Computed values

| compound | space group | case | functional | remark | result | experiment |
|---|---|---|---|---|---|---|
| orthorhombic Li₃MnO₂F₂ | Cmmm, No. 65 | Ni-for-Mn substitution (NiMn), 1 out of 4 | DFT-PBEsol | - | net spin magnetic moment per cell 2.999 Bohr magnetons; max. atomic spin moment ms 3.477 Bohr magnetons | - |
| (001)-oriented cubic NiSbSe surface | P2₁3, No. 198 | 12.1-Å-thick slab | DFT (r2SCAN) | doubtful: it includes the strain energy of another functional's geometry | surface formation energy 0.5 J/m2 | - |
| monoclinic WMoSe₄ | C2/m, No. 12 | isolated sheet, number of layers: 2 | r²SCAN+rVV10 | doubtful | electron effective mass 0.53 m0 | - |
| (100)-oriented orthorhombic Fe₅Ni surface | Cmmm, No. 65 | 6.0-Å-thick slab | DFT-PBE | - | surface formation energy 2.3 J/m2 | - |
| orthorhombic PAsO₄ | Pnma, No. 62 | vanadium-for-P substitution, 1 out of 8 | r²SCAN+rVV10 | doubtful: it includes the strain energy of another functional's geometry | energy of substitution -0.3 eV | - |
| tetragonal V₂Al₅ | P4/mbm, No. 127 | - | PET-MAD-S 1.6 (machine-learned potential) | - | V/N 15 A^3/atom | - |
| Cs3SF | Pm-3m | - | RPBE | - | V/N 40 A^3/atom | - |
| monoclinic HfSnS₂Se₂ | P2/m, No. 10 | isolated sheet, 1-layer | PBE+D3(BJ) | - | cleavage energy 0.4 J/m2 | - |
| InSb | - | - | DFT (r2SCAN) | - | lattice parameter along the a axis 6.559 Å; ρ 5.569 g cm⁻³; mean nearest-neighbour (NN) spacing 2.840 Å; In–neighbour distance averaged over the 4 closest atoms 2.840 Å | a = 6.48 Å (300 K), density 5.8 g/cm³ (zincblende, 300 K) |
| zinc-blende AlAs | F-43m | (110) surface, 4.1 Å film | PBE+D4 | doubtful: it includes the strain energy of another functional's geometry | surface formation energy 0.8 J/m2 | - |
| Ta3SbO10 | Pm | neutral O vacancy (site 8 of 10), 28-atom cell, from the pure elements | DFT-PBEsol | - | formation enthalpy 2.0 eV | - |
| (010)-oriented orthorhombic CoNiB surface | Ima2, No. 46 | 4.9-Å-thick slab | DFT (r2SCAN) | - | total magnetic moment per atom 0.5 Bohr magnetons per atom | - |